Compound & Symmetry & Functional & Remark & Direction-averaged hole mass mh (harmonic mean) [m₀] \\
\hline
C₃H₉ClSi & P2₁/m & HSE06+D3 & doubtful & 2.155 \\